According to HSE, triclinic MgZnSi2Sb3P (#1) has a calculated bandgap of 1.27 eV.

When unstrained Mg2SiO4 (forsterite, Pnma) is measured, the optical gap is 7.5 eV (single crystal, onset of absorption, possibly excitonic, band gap may be higher, optical transmission). According to GW (G0W0@r2SCAN), trigonal Mg2SiO4 (#164) (+1.5% biaxial strain parallel to (0001)) has a calculated bandgap of 7.69 eV.

At the vdW-DF3-opt2 level, orthorhombic CuMg3Zn2 (#38) (in the unit cell of AgMg3Zn2) shows a calculated bandgap of 0.00 eV.

According to HSE, hexagonal IrSb (#194) (uniaxial strain ε = +1.2% along [1-100]) has a calculated bandgap of 0.00 eV.

According to MS1, In3PtSn8 (Pm-3m) has a calculated bandgap of 0.00 eV.

At the GGA-PBEsol level, orthorhombic ZrTi3N2 (#74) (pressure: 2 GPa) shows a calculated bandgap of 0.00 eV.

Experiment gives AgAlO2 (orthorhombic β, Pna21) a band gap of 2.95 eV. According to HSE, 2H delafossite AgAlO2 has a calculated bandgap of 2.88 eV.

According to HISS, NaCu2 (Fd-3m) has a calculated bandgap of 0.00 eV.

According to rev-vdW-DF2, orthorhombic ZrNb2Mo (#65) has a calculated bandgap of 0.00 eV.

At the HSE12s level, tetragonal Fe6Ga2C (#123) shows a calculated bandgap of 0.00 eV.

According to HSE, rhombohedral Be4Mg3Se2Te5 (#160) has a calculated bandgap of 2.48 eV.

According to MGGAC, ScZr2MgN (P4/mmm) (+0.8% biaxial strain in the (001) plane) has a calculated bandgap of 0.00 eV.